Calculated properties

## Ag2CuPdCl6 (P1)
r²SCAN+rVV10 shifted to the HSE06 gap results
n(589 nm) at 43° from c: 2.18
589 nm refractive index along an indicatrix axis inclined at 29° to b: 2.81
n(589 nm) at 60° from c: 2.85

## F8H2Na2Sn (C2/m, no. 12)
r²SCAN shifted to the HSE06 gap results
index of refraction for b-polarized light (589 nm): 1.38
n(589 nm) at 40° from c: 1.38
RI at 589 nm (vibration direction 16° from a): 1.41

## HoErAg2Se4 (Cmm2)
r²SCAN shifted to the HSE06 gap results
refractive index n_a at 589 nm: 3.07
index of refraction for b-polarized light (589 nm): 3.07
n (E ∥ c, λ = 589 nm): 3.03

## Pb2(CN2)Cl2 (C2/m)
r²SCAN shifted to the HSE06 gap + spin-orbit coupling results
n(589 nm) at 19° from c: 2.19
index of refraction for b-polarized light (589 nm): 2.25
RI at 589 nm (vibration direction 11° from a): 2.73

## Rb3NpO4(OH)2·H2O (P21/c, no. 14)
r²SCAN shifted to the HSE06 gap results
589 nm index of refraction with vibration direction approximately normal to (100): 1.67
index of refraction for b-polarized light (589 nm): 1.72
n(589 nm) at 3° from c: 1.79

## B10Ba2O17 (P-1, no. 2)
r²SCAN shifted to the HSE06 gap results
589 nm refractive index along an indicatrix axis inclined at 15° to b: 1.61
RI at 589 nm (vibration direction 26° from a): 1.64
n(589 nm) at 35° from c: 1.67

## Ac2K3LaS6 (C2/m, no. 12)
r²SCAN+rVV10 shifted to the HSE06 gap results
n(589 nm) at 35° from c: 2.10
index of refraction for b-polarized light (589 nm): 2.22
RI at 589 nm (vibration direction 49° from a): 2.22

## C3H3O2N4I (P-1, no. 2)
r²SCAN+rVV10 shifted to the HSE06 gap results
589 nm index of refraction with vibration direction approximately normal to (100): 1.58
n(589 nm) at 10° from c: 1.99
589 nm refractive index along an indicatrix axis inclined at 11° to b: 2.20

## Ba3SrTa2O9 (P63/m)
r²SCAN shifted to the HSE06 gap results
ordinary index n_o at 589 nm (E ⊥ c): 1.97
n (E ∥ c, λ = 589 nm): 1.91

## Cl5NiRb2 (I4mm, no. 107)
r²SCAN+U+rVV10 shifted to the HSE06 gap results
ordinary index n_o at 589 nm (E ⊥ c): 1.79
n (E ∥ c, λ = 589 nm): 1.13

## Cm2H4Te (R-3m, no. 166)
r²SCAN shifted to the HSE06 gap results
ordinary index n_o at 589 nm (E ⊥ c): 3.06
n (E ∥ c, λ = 589 nm): 3.11

## CdCl5NaRb2 (Cmc21, no. 36)
r²SCAN+rVV10 shifted to the HSE06 gap results
refractive index n_a at 589 nm: 1.68
index of refraction for b-polarized light (589 nm): 1.69
n (E ∥ c, λ = 589 nm): 1.66